Computed values

| compound | space group | method | E_form [eV atom⁻¹] |
|---|---|---|---|
| Ni₄BP | P6̄, no. 174 | r2SCAN | -0.42 |